DFT (r2SCAN) predicts that Co_Ti at the (0001) I2 stacking fault in titanium (Ti) (P6$_{3}$/mmc) (remark: this method missed its lab check; a lower structure may be missing; this method probably overstates the magnetism) has a Δγ per 1% of sites (dilute random solution estimate) of -17.6 mJ/m². DFT (r2SCAN) predicts that Y substituting for Pt at the (111) coherent twin boundary in platinum (Pt) (Fm$\bar{3}$m) (remark: this method missed its lab check) has a Δγ per 1% of sites (dilute random solution estimate) of -9.3 mJ/m². r2SCAN (VASP) predicts that Mg_Cd at the (0001) I2 stacking fault in cadmium selenide (CdSe) (P6$_{3}$mc) (net charge 0 e) (remark: not checked against measurements; no larger than its uncertainty) has a change in the fault energy per 1% of sites (of the Cd sites, estimated for a dilute random solution) of 0.1 mJ/m².